Calculated properties

Q: What does BEEF-vdW on rev-vdW-DF2 geometries give for an ordered monolayer of the alkyne C14H26 (R-C≡CH → RCC* + ½ H2, R = dodecyl) on bare Ta(110) (remark: not checked against measurements; a small difference, which magnifies errors)?
A: The ΔE per added molecule (3.72 → 4.35 molecules/nm², ΔE < 0 favorable) is -4.7 eV and the ΔE per added molecule (4.35 → 5.21 molecules/nm², ΔE < 0 favorable) is -3.1 eV.

Q: What does r²SCAN+rVV10 give for the reaction Si4H10(g) → Si2H5* + Si2H5* (dissociative adsorption; Si2H5 goes to the Ge rest atom and Si2H5 to the Ge adatom) at an adatom and the nearest rest atom (bare Ge and bare Ge) on bare Ge(111)-(2×2) surface with adatoms (periodic surface cell, 1.66 nm²) (remark: not checked against measurements)?
A: The adsorption energy of the reactant before it reacts (negative values mean binding) is -0.57 eV and the energy of the product relative to the separated reactants is -1.53 eV.

Task: estimate the r2SCAN result for interstitial Zn near the interface of amorphous SiO2 on amorphous InGaZnO4 (model 2) (0.7 Å into the amorphous SiO2 from interface 1, bonded to 4 O at charge +2, bonded to 4 O at charge 0, Fermi level at the VBM of amorphous InGaZnO4, against hcp Zn) (remark: one site in one model; includes a wider rearrangement of the stack; not checked against measurements).
Answer: formation energy (q = +2) -3.97 eV and formation energy (q = 0) -0.27 eV

Task: estimate the r²SCAN+rVV10 on r²SCAN geometries result for an extra Rh atom in densified amorphous SiO2 (charge 0, mean over cells' lowest sites) (remark: not checked against measurements; the glass is a bond-switching model).
Answer: formation energy in the Rh-rich limit (bulk Rh reference) 3.72 eV and E_sol vs. isolated Rh atom -2.07 eV

Task: estimate the r2SCAN result for S hopping along the Rh/TiN coincidence interface (Rh(111) ∥ TiN(111), Ti-terminated) (16:13 supercell match, relative rotation 13.9°, with the strain (-0.4% and -0.4%) applied to TiN) (remark: this method missed its lab check; an idealized interface; may depend on the cell's width).
Answer: activation enthalpy of diffusion in the [-101] direction, including any defect formation enthalpy 2.52 eV, activation enthalpy of diffusion in the [1-21] direction, including any defect formation enthalpy 2.52 eV, minimum activation energy over directions, referenced to bulk diffusion 0.35 eV and E_a,gb(min) − E_a,bulk + ΔE_seg -0.39 eV

Task: estimate the RPBE on PBEsol geometries result for Ge on Al's site at the 1/2⟨110⟩ 60° dislocation in cubic Al (space group #225) (slip vector 1/2⟨110⟩ on (111), line sense along ⟨110⟩, one defect per 8.5 Å of dislocation length) (remark: the same calculation in r2SCAN missed its lab check).
Answer: defect–dislocation interaction energy, with attraction counted as positive 0.15 eV

Task: estimate the PBEsol result for Hf0.5Zr0.5O2 (polar orthorhombic Pca2₁) doped with Mg on 6.25% of the cation sublattice and charge-balanced by vacancies on 3.12% of O sites (ε_xx = ε_yy = 0% referred to the polar phase's (111) plane, this phase's own lowest-energy orientation, one SQS realization, Hf15Zr15Mg2O62) (remark: not checked against measurements).
Answer: film energy relative to the polar orthorhombic phase (Pca2_1) film 0.0 meV per formula unit

Task: estimate the r²SCAN-D4/SMD//B3LYP-D4 result for the aqueous cleavage of the B-O bond of BF2-OSi(OH)3 (a cluster model of borosilicate glass) by HO2⁻ (keeping its O-O bond) (explicit solvation by 3 further H2O, 1 mol dm⁻³ etchant, by an associative mechanism) (remark: this method missed its lab check; the change with temperature is unreliable; rough, as its top isn't a saddle).
Answer: log10 of the Eyring rate constant per bond (s⁻¹) at 80 °C and 1 M etchant -2.5

Task: estimate the r2SCAN result for an O atom (bonded to 1 In, 1 Ga and 2 Zn; 3.32 Å from the defect) at an O vacancy (charge 0; the missing O was bonded to 1 Ga and 3 Zn; nearest metals Zn at 1.4 Å, Ga at 1.6 Å, Zn at 2.4 Å, Zn at 2.6 Å and Zn at 3.3 Å) in amorphous InGaZnO_x (In/Ga/Zn molar ratio 1/3/6) (remark: such values missed their lab check; a learned potential made the glass; includes a lasting rearrangement of the glass).
Answer: electric quadrupole coupling constant C_Q of the O-17 nucleus 1.63 MHz and EFG asymmetry parameter η 0.70

Task: estimate the transition-state theory on r²SCAN+rVV10 result for a single C atom adsorbed on Au(111) (remark: this method missed its lab check on barriers).
Answer: adatom hop rate per path along the easy diffusion direction at 25 °C 8900 s⁻¹, adatom hop rate per path along the easy diffusion direction at 100 °C 600000 s⁻¹, adatom hop rate per path along the easy diffusion direction at 250 °C 7.5e+07 s⁻¹ and adatom hop rate per path along the easy diffusion direction at 400 °C 1.1e+09 s⁻¹

Q: What does HSE06 give for the complex formed by a B dopant on a C site and a Ge dopant on a Si site (BC–GeSi) in 4H-SiC (ground-state structure at each charge state q) (remark: the spin is unsure; not checked against measurements)?
A: The defect level E(+1/0) − E_v, hydrostatic strain with ΔV/V₀ = -1.5% is 0.199 eV, the defect level E(+1/0) − E_v, hydrostatic strain with ΔV/V₀ = +1.5% is 0.189 eV, the (+1/0) charge transition level above the VBM at -2% biaxial strain in the (001) plane is 0.217 eV, the (+1/0) charge transition level above the VBM at -1% strain under uniaxial stress along [100], most favorable defect orientation is 0.087 eV and the (+1/0) charge transition level above the VBM at +1% strain under uniaxial stress along [100], most favorable defect orientation is 0.101 eV.

Task: estimate the HSE06 result for a Mo dopant on a Ga site (MoGa) in wurtzite GaN (charge +1, spin 1, about C3v symmetry, nucleus: N with 1 Mo at 1.97 Å and 3 Ga at 1.98 to 1.99 Å, 1.97 Å from the atom with the most spin, mean of 3 alike).
Answer: ¹⁴N HFC principal value A_ii (lowest in magnitude) -1.27 MHz, ¹⁴N principal hyperfine coupling constant (middle by magnitude) -2.41 MHz, ¹⁴N HFC tensor principal value of greatest magnitude -4.38 MHz and core spin-polarisation contribution to the ¹⁴N Fermi contact term -0.34 MHz

Q: What does r2SCAN give for a Si dangling bond (backed by three Si) with added SH near the HfSiO4/Si(001) interface (d = 0.6 Å into Si, interface 2: lower Si(001)/HfSiO4) (remark: one site in one model; shallow levels aren't counted; a lower structure may be missing; its depth differs with its charge)?
A: The charge state stable for all Fermi levels in the Si band gap is 0.00 e.

Q: What does binary-encounter-Bethe (BEB) theory on G0W0 levels//ωB97X-D3(BJ) give for gaseous SnF4(PMe3) (name: tetrafluoro(trimethylphosphine)tin) (remark: not checked against measurements)?
A: The Maxwellian electron-impact ionization rate coefficient at T_e = 2 eV is 1.4e-16 m³/s, the Maxwellian electron-impact ionization rate coefficient at T_e = 3 eV is 1.7e-15 m³/s, the Maxwellian electron-impact ionization rate coefficient at T_e = 5 eV is 1.6e-14 m³/s and the Maxwellian electron-impact ionization rate coefficient at T_e = 10 eV is 1.1e-13 m³/s.

Task: estimate the r2SCAN result for the complex formed by the C interstitial and a Ca vacancy defect (C_i–Vac_Ca) in orthorhombic CaSi (space group #63) (remark: not checked against measurements; only metastable, as the same atoms are lower as a pair).
Answer: defect formation energy relative to the lowest-energy C site at the Ca-rich limit where a native defect becomes spontaneous 4.17 eV, defect formation energy relative to the lowest-energy C site at the Si-rich limit where a native defect becomes spontaneous 0.73 eV and defect formation energy relative to the lowest-energy C site, with chemical potentials halfway between their extremes 2.02 eV

Task: estimate the rev-vdW-DF2 result for the reaction Cu(hfac)(cod)* → Cu(hfac)* + cod* on Al-terminated θ-CuAl2(001) precovered with 1.6 hfac per nm² (1.83 nm² cell, cod: 1,5-cyclooctadiene, hfac: hexafluoroacetylacetonate) (remark: the barrier may be far too high, as the path may not begin at the reactant's lowest pose; the surface itself rearranges; the layer rearranges into a higher form than its reference, and a lower one may exist; further bonds break past the saddle).
Answer: breaking Cu-C bond distance at the TS 3.60 Å, magnitude of the TS imaginary frequency with the slab atoms held fixed 52 1/cm and ΔZPE‡ (forward) -0.05 eV

Q: What does HSE06 give for one excess H₂O, molecular or hydrolysed into two hydroxyls, in a-GaZnO (Ga:Zn = 1:1) (at a site beside a void where it rests at charge 0 as two hydroxyls, with O bonded to Zn at 2.01 Å, Zn at 2.04 Å, Zn at 2.07 Å, and O bonded to Zn at 1.95 Å, Zn at 1.97 Å, Zn at 2.15 Å, Fermi level at the conduction band minimum, against water vapour) (remark: a learned potential made the glass; not checked against measurements, and a related check on crystals missed; without dispersion; one site in one model; includes a lasting rearrangement of the glass)?
A: The defect formation energy, q = 0 is -1.39 eV.

Q: What does harmonic transition-state theory on optB88-vdW//rev-vdW-DF2 give for the elementary step CoH(PF3)4* → Co(PF3)4* + H* on the Si termination of CoSi2(111) at 6.1 nm⁻² Co precoverage (cell cross-section 1.49 nm^2) (remark: the same calculation in rev-vdW-DF2 missed its lab check on clean surfaces' barriers; an adsorbed state may be short-lived; the barrier may be far too high, as the path may not begin at the reactant's lowest pose; the program warned about an electronic state; only an estimate, as no saddle converged; may be too fast, as any rise to the separated fragments isn't counted)?
A: The log10 of the rate constant of the forward reaction in s⁻¹ at 200 °C is 6.6, the log10 of the rate constant of the forward reaction in s⁻¹ at 300 °C is 7.4 and the log10 of the rate constant of the forward reaction in s⁻¹ at 400 °C is 8.0.

Q: What does r²SCAN on HSE06 geometries give for W on In's site in InGaZnO4 (space group P2/m) (Ga and Zn ordered in rows, charge +2, spin 1/2, on the In site with 6 O at a mean 2.19 Å, about Ci symmetry, nucleus: Ga with 5 O at 1.86 to 2.11 Å, 3.64 Å from the atom with the most spin, mean of 2 alike) (remark: sensitive to the k-mesh; the isotropic part lacks core polarization; in a test radical the isotropic part was over 25% off the all-electron value)?
A: The isotropic hf interaction constant a of ⁶⁹Ga is 33.4 MHz and the dipolar hyperfine coupling T(⁶⁹Ga) (A∥ = A_iso + 2T) is 1.45 MHz.

Q: What does PBEsol ΔSCF on r²SCAN+rVV10 geometries give for an O atom (in C3NiO3; bonded to C, and to W of the surface; one of 2 alike) of the adsorbed product of the step Ni(CO)4 → Ni(CO)3* + CO* on bare W(110) (coverage 0.88 per nm²) (remark: its lab check passed, but had no case like this; the product may have lower forms)?
A: The O 1s binding energy (referenced to the Fermi level, calibrated to one measured line) is 530.90 eV.

Task: estimate the r²SCAN+rVV10 result for a free-standing (111) film of 6 cation layers cut from polar orthorhombic (Pca21) Hf0.5Zr0.5O2 (polar axis c, Hf and Zr in alternate planes, 1×2 cell, with 2 × (OH⁻ added on the positive face and H⁺ added on the negative face), doped with 2 La for Hf and 1 O vacancy per 91 Å² cell, dopants in the middle layers) (remark: not checked against measurements).
Answer: E_sol (from h-La2O3, releasing m-HfO2) 0.807 eV per La

Task: estimate the r²SCAN+rVV10 result for a shorted capacitor of wurtzite AlN (0001) between Ru(0001) electrodes (8 cation planes thick, hcp Ru strained to fit the film, abrupt single-domain model, with 1/3 N removed for each outermost cation at its top interface, polarized away from the top interface, planes counted from the interface that the polarization points away from) (remark: not checked against measurements).
Answer: local density of states at the Fermi energy in cation plane 7 0.0047 per eV per cation and local density of states at the Fermi energy in cation plane 8 0.011 per eV per cation

Task: estimate the r2SCAN result for an O atom (bonded to 3 In and 1 Zn at 2.07 to 2.32 Å) in amorphous InZnO_x (In/Zn = 2/1) (quenched, defect-free, sample ID 7) (remark: such values missed their lab check; a learned potential made the glass).
Answer: electric quadrupole coupling constant C_Q of the O-17 nucleus -3.85 MHz and EFG asymmetry parameter η 0.59

Task: estimate the PBEsol on HSE06 geometries result for P on Si's site next to interstitial H in HfSiO4 (space group I41/amd) (charge -1, spin 1/2, about C1 symmetry, nucleus: P with 1 H at 1.40 Å and 4 O at 1.69 to 1.78 Å, part of the defect and with the most spin) (remark: this charge is never the stable one; the isotropic part lacks core polarization; in a test radical the isotropic part was over 25% off the all-electron value).
Answer: isotropic component of the phosphorus-31 hyperfine tensor 2131 MHz and ³¹P anisotropic hyperfine coupling constant b (A∥ = a + 2b) 116 MHz